decomposition of adsorbed CH₂CC to adsorbed CH₂ and adsorbed C2 on the Cu(111) surface / harmonic transition-state theory on optB88-vdW//rev-vdW-DF2 (remark: the same calculation in rev-vdW-DF2 missed its lab check on barriers) / log10(k_1/s⁻¹), forward step, T = 200 °C: -8.4 / log10(k_1/s⁻¹), forward step, T = 300 °C: -4.7 / log10(k_1/s⁻¹), forward step, T = 400 °C: -2.1 / log10 of the reverse rate constant in s⁻¹ at 300 °C, per site at unit coverages: 7.0
wurtzite AlN in P63mc, Ge on N's site, net spin 3 μB at charge +2 and 2 μB at charge +1 / HISS (remark: such values missed their lab check) / E_em for electron capture at q = +2 (vertical, if radiative): 3.62 eV / vertical electron photoionization energy of the defect in charge state +1: 5.23 eV / vertical photoluminescence energy for hole capture at charge +1: 1.39 eV / E_abs for hole photoemission to the valence band from q = +2 (vertical): 3.00 eV
SiOCN (amorphous, 11 at% H, model formula Si₄₀O₄₀N₁₈C₁₀H₁₄), reaction Si-O + NH3 → Si-NH2 + H-O of one molecule with one Si-O bond, at one 1.65 Å bond picked for a low transition state and for a low product, with the attacked Si bonded to 2 O and 2 N, and the leaving O to 2 Si at an angle of 134° to the bond / r²SCAN on r²SCAN+rVV10 geometries (remark: not checked against measurements; the glass is a bond-switching model) / pre-reaction complex (PRC) formation energy from the free gas molecule and the empty glass host: -0.43 eV
clean Si(111)-2×2 with adatoms, band of the bend of SiH bonded to four Si (2 modes per cell) at the reacting site after the step BH3(g) → BH2* + H* (at an adatom and the nearest rest atom (bare Si and bare Si)), 1.5 nm² cell / GGA-PBEsol (remark: not checked against measurements; the product may have lower forms) / IR band intensity per simulation cell (electric field along the surface normal): 0.0 km/mol
Ta(NH)I₂_ad + H_ad → Ta(NH)I_ad + HI_ad on TaN(101̄1) (ε phase, N-terminated) / harmonic transition-state theory on optB88-vdW//rev-vdW-DF2 (remark: the same calculation in rev-vdW-DF2 missed its lab check on barriers; no saddle, and the path may rise further) / common logarithm of the rate constant of the forward reaction in s⁻¹ per site, at 200 °C and unit coverages: -17.5 / common logarithm of the rate constant of the forward reaction in s⁻¹ per site, at 300 °C and unit coverages: -12.2 / common logarithm of the rate constant of the forward reaction in s⁻¹ per site, at 400 °C and unit coverages: -8.5 / log10 of the reverse rate constant in s⁻¹ at 300 °C, per site at unit coverages: 8.5
gaseous MoCl4(OMe), name: tetrachloro(methoxo)molybdenum / r²SCAN-D4//ωB97X-D3(BJ) (remark: not checked against measurements) / vertical ionization energy: 8.46 eV / first adiabatic ionization energy: 8.23 eV / vertical electron affinity: 2.81 eV / electron affinity E(optimized neutral) − E(optimized anion): 3.37 eV / anion VDE: 3.53 eV
Rh₃Y₂Ge in R3̄m / RPBE + Boltzmann transport (remark: the same calculation in r2SCAN missed its lab check) / phonon-limited electrical resistivity along a at 295 K: 44.7 uOhm cm / phonon-limited electrical resistivity along c at 295 K: 17.7 uOhm cm / ρ_ph,avg at 295 K (average over directions): 29.6 uOhm cm
the reaction Co(PF3)3* → Co(PF3)2* + PF3* on Si-terminated CoSi2(111) / harmonic transition-state theory on r²SCAN+rVV10//rev-vdW-DF2 (remark: the same calculation in rev-vdW-DF2 missed its lab check on barriers; no saddle, as the path falls straight to the products) / log10(k_1/s⁻¹), forward step, T = 200 °C: 13.0 / log10(k_1/s⁻¹), forward step, T = 300 °C: 13.1 / log10(k_1/s⁻¹), forward step, T = 400 °C: 13.1 / log10 of the reverse rate constant in s⁻¹ at 300 °C, per site at unit coverages: -0.1
p(2×1)-O/Mo(110) (0.5 ML, threefold hollow), surface Mo atom (bonded to O and 10 Mo, and to C of the adsorbate; 1.1 Å below the adsorbate-free surface's top heavy atom) beside intact adsorbed HfCp2Me2, coverage 0.89 per nm² / r²SCAN+rVV10 (remark: at best metastable, as a reacted form is lower) / interatomic distance between bonded Mo and O atoms: 2.09 Å / shortest Mo–Mo bond length: 2.58 Å / longest Mo–Mo bond length: 3.21 Å / substrate–adsorbate bond distance d(Mo–C): 2.33 Å
gas-phase dissociation SiMe(SH)⁻ → SiMe⁻ + SH / ωB97M-V//ωB97X-D3(BJ) (remark: not checked against measurements) / energy of dissociation at 0 K: 3.60 eV
4H-silicon carbide, Nb_Si defect, on the 2a site with 4 C neighbours at a mean 1.88 Å / DD-RSH-CAM (remark: less sure for a partly filled d or f shell) / (+/0) thermodynamic transition level above the valence band edge: 2.22 eV / (+/0) thermodynamic transition level below the conduction band edge: 1.12 eV / (0/-) thermodynamic transition level above the valence band edge: 2.89 eV / (0/-) thermodynamic transition level below the conduction band edge: 0.44 eV
the gas-phase oxidative addition Ru(C2H5)Cp(CO) + H2 → RuH2(C2H5)Cp(CO) / ωB97M-V//ωB97X-D3(BJ) (remark: this method missed its lab check on transition metals' reaction enthalpies; a species has a lower, rearranged form) / enthalpy change from reactants to products at 298 K: -24.6 kJ mol⁻¹ / Δ_rG(100 °C, 1 bar): 18.3 kJ mol⁻¹ / Δ_rG(200 °C, 1 bar): 30.5 kJ mol⁻¹ / Δ_rG(300 °C, 1 bar): 42.8 kJ mol⁻¹ / Δ_rG(400 °C, 1 bar): 55.2 kJ mol⁻¹
bare Ru(0001), reaction HfCp(OMe)3 → C8H13HfO3* + H* (by C-H scission; HfCp(OMe)3 = (cyclopentadienyl)trimethoxohafnium) at a full inhibitor layer of (dimethylamino)trimethylsilane (bound by SiMe3(NMe2) → SiC5H14N* + ½ H2; 1.9 per nm²), less one molecule per cell,, 1.57 nm² cell / r²SCAN+rVV10 (remark: an unconfirmed saddle) / Bader charge of the reacting Ru atom at the transition state: 0.07 e / Bader charge of the reacting C atom at the transition state: -0.27 e / Bader charge of the reacting H atom at the transition state: -0.02 e
α-cristobalite SiO₂(101) slab bearing 4.9 single silanols (≡Si-OH) per square nanometer of surface, band of the torsion of OH bonded to Si (2 modes per cell) at the reacting site before the step Hf-O-H* + SiCl4 → Hf-O-SiCl3* + HCl (earlier: HfCl4 binds at O-H and loses Cl as HCl, then H2O replaces the grafted group's Cl with OH, releasing HCl (three times)), 1.6 nm² cell / r²SCAN+rVV10 (remark: such values missed their lab check in r2SCAN+rVV10) / intensity-weighted band centre (harmonic): 829 1/cm
first transition state in the aqueous cleavage of the Si-C bond of Si(OH)3-CH2Si(OH)3 (a cluster model of SiC or SiCO) by OH⁻, 3 further explicit waters, etchant at 1 mol/L, associative path; at this point: Si-O forms and H transfer / ωB97M-V/SMD//B3LYP-D4 / Si-C Wiberg bond order (bond to the leaving group): 0.74 / partial charge on the central Si from IAO population analysis: 1.78 e / IAO charge q(C) of the leaving atom: -1.19 e / Wiberg index of the developing Si···O bond: 0.38
amorphous MoO3 with 4.1 OH per nm² (a model of molybdenum's native oxide), reaction O-H* + Hf(OtBu)4 → O-Hf(OtBu)3* + tBuOH (Hf(OtBu)4 = tetrakis(tert-butoxo)hafnium), 1.46 nm² cell, gas at 10 Pa / transition-state theory on rev-vdW-DF2//r²SCAN+rVV10 (remark: this method missed its lab check on sticking probabilities; a structure isn't fully relaxed; an upper limit; no saddle was found; one patch of a glass that a learned potential made; with estimated vibrations) / common logarithm of the net per-site reaction rate in s⁻¹ at 150 °C, competition from other reactions ignored: 4.1 / common logarithm of the net per-site reaction rate in s⁻¹ at 250 °C, competition from other reactions ignored: 4.0 / common logarithm of the net per-site reaction rate in s⁻¹ at 350 °C, competition from other reactions ignored: 3.8 / common logarithm of the net per-site reaction rate in s⁻¹ at 450 °C, competition from other reactions ignored: 3.0
hydroxylated monoclinic HfO₂(001) with 7.6 bridging OH/nm², reaction O-Hf(NEtMe)3* + H2O → O-Hf(NEtMe)2(OH)* + HNEtMe (co-reactant's ligand exchange; following O-H* + Hf(NEtMe)4 → O-Hf(NEtMe)3* + HNEtMe; the grafted Hf is bonded to two O and one OH of the surface), 1.06 nm² cell / ωB97M-V//r²SCAN+rVV10 (remark: not checked against measurements) / adsorption energy of the reactant before it reacts (negative values mean binding): -0.98 eV / E_rxn (separated products vs. separated reactants): -0.40 eV / E_rxn at the most stable site found (separated products vs. separated reactants): -1.10 eV / reaction energy ΔE, separated reactants → adsorbed products (before desorption): -1.20 eV / energy required to desorb the gaseous product: 0.81 eV
amorphous In-Ga-O with In:Ga = 3:1, Ga atom (bonded to 6 O at 1.92 to 2.25 Å), defect-free, quenched sample 4 / r²SCAN with semicore states (remark: such values missed their lab check; a learned potential made the glass; the sign means little, as η is near 1) / ⁷¹Ga quadrupole coupling C_Q (eQV_zz/h): -8.8 MHz
S substituting for Al at the (211) twin boundary in θ-CuAl2, 2.71 solute atoms per nm² / r²SCAN + Landauer transport (remark: this method missed its lab check on pure metals' clean boundaries; may include another fault beside the boundary; may not be converged) / RA_doped − RA_clean: 0.295 fΩ m² / Sharvin-corrected specific resistance: 1.21 fΩ m² / average electron reflection coefficient: 53.5 % / conductance per area from the Landauer formula: 0.4426 ×10¹⁵ S/m²
amorphous InGaZnO₄, Ga atom (bonded to 5 O; 3.48 Å from the defect) at an O vacancy holding one H (charge +1; as H on metal; the missing O was bonded to 1 In, 2 Ga and 1 Zn; nearest metals Ga at 1.9 Å, Zn at 2.1 Å, In at 2.3 Å, Ga at 2.5 Å and Ga at 2.9 Å) / HSE06 on r²SCAN geometries (remark: such values missed their lab check; a learned potential made the glass) / ⁷¹Ga quadrupole coupling C_Q (eQV_zz/h): -13.9 MHz
aqueous [CeCl2(H2O)6]²⁺, square antiprismatic, singlet / B3LYP-D4/C-PCM with no outer waters / bond distance R(Ce–Cl): 2.606 Å / min. Ce–water bond length: 2.462 Å / longest Ce–OH2 bond length: 2.496 Å
F_i in a-Ga-Zn-O (Ga:Zn = 2:1), charge -1, as a fluoride ion, with F bonded to Zn at 1.98 Å, Ga at 2.21 Å, Ga at 2.24 Å / r2SCAN meta-GGA (remark: a learned potential made the glass) / wavenumber of the highest harmonic normal mode of the defect in a frozen host: 420 1/cm / Bader charge on that F atom: -0.81 e
fluorinated m-ZrO₂(1̄11) at a coverage of 18.0 F atoms nm⁻², surface Zr atom (bonded to 5 F and 3 O; 1.8 Å below the surface's top heavy atom; one of 3 alike) / HSE06 ΔSCF on r²SCAN+rVV10 geometries (remark: its lab check passed, but had no case like this; the surface is metastable, as it has a lower form; less sure for a transition metal in a compound) / Zr 3d5/2 binding energy shift relative to the substrate peak: 0.90 eV
an extra Ca atom in amorphous Al2O3, Fermi level at mid-gap / HSE06 on r²SCAN geometries (remark: not checked against measurements; a learned potential made the glass) / stable charge state q: 2 e
RuAl(110) / TiN(111) (Ti-terminated) coincidence interface containing interstitial B, one solute atom per 1.64 nm², matched at 13:21 surface cells, rotated by 11.3°, TiN strained by 1.7% and -1.2% / RPBE (remark: the same calculation in r2SCAN missed its lab check; an idealized interface, with no sites tried inside the TiN; the conductor would break within itself first) / Rice-Wang change in cleavage work per impurity atom (negative when embrittling), impurity left on the TiN side of the cleaved interface: 0.87 eV
the gas-phase dissociative electron attachment e⁻ + MnI(CO)5 → Mn(CO)5⁻ + I / ωB97M-V//ωB97X-D3(BJ) (remark: not checked against measurements; far from the other functionals; the double hybrid and the other functionals disagree) / 0 K thermochemical limit for the reaction: 0.14 eV
gaseous ZrCl2(OH)2⁻, doublet, anion of: dichlorodihydroxozirconium / ωB97X-D3(BJ) / zero-point energy: 0.719 eV / min. harmonic vib. freq.: 56 1/cm / highest harmonic vibrational frequency: 3977 1/cm
amorphous In-Ga-Zn oxide (In:Ga:Zn = 1:2:1), H atom (of a hydroxyl; nearest O at 0.967 and 2.48 Å; its O has Zn at 1.91 Å (which has 5 O), Ga at 2.02 Å (5 O)) at interstitial H (charge -1; as a hydroxyl; nearest metals Zn at 2.3 Å, Ga at 2.4 Å, Zn at 2.9 Å, In at 2.9 Å and Ga at 3.0 Å) / LAK on r²SCAN geometries (remark: such values missed their lab check, which had only other elements; a learned potential made the glass; metals trap two of the electrons, and in HSE06 such forms are almost never as stable as charge +1; includes a lasting rearrangement of the glass) / C_Q(²H): 0.303 MHz / η_Q: 0.07
the reaction Ti(N(CH3)2)2(NH)* → Ti(N(CH3)2)2* + NH* on N/Ti-terminated TiN(100) / harmonic transition-state theory on RPBE//rev-vdW-DF2 / log10(k_1/s⁻¹), forward step, T = 200 °C: -15.3 / log10(k_1/s⁻¹), forward step, T = 300 °C: -10.5 / log10(k_1/s⁻¹), forward step, T = 400 °C: -7.1 / log10 of the reverse rate constant in s⁻¹ at 300 °C, per site at unit coverages: 4.8
polar orthorhombic (Pca21) HfO2 with B on 12.5% of the cation sites and compensating vacancies on 3.12% of the O sites, stress-free, one quasi-random Hf28B4O62 cell / DFT-LDA / average clamped static dielectric constant: 19.8 / static k value along the long a-axis at fixed strain: 17.5 / ε_b at fixed strain (static): 20.1 / ε_33^S (static, polar axis c): 21.9
CH₃N(C)CH₂ adsorbate on Ir(111) / r²SCAN+rVV10//rev-vdW-DF2 (remark: the same calculation in rev-vdW-DF2 missed its lab check) / formation energy relative to CH₄(g), NH₃(g) and H₂(g): 2.79 eV
F-terminated amorphous Al₂O₃ (7.2 F nm⁻²), surface Al atom (bonded to 2 F and 2 O; 2.4 Å below the surface's top heavy atom) / r²SCAN ΔSCF on r²SCAN+rVV10 geometries (remark: its lab check passed, but had no case like this; one small patch, and a learned potential made the glass; the surface is metastable, as it has a lower form) / Al 2p3/2 binding energy shift relative to the substrate peak: 0.76 eV / initial-state part of BE(Al 2p3/2) − BE(substrate Al 2p3/2): 0.21 eV / final-state relaxation term in BE(Al 2p3/2) − BE(substrate Al 2p3/2): 0.55 eV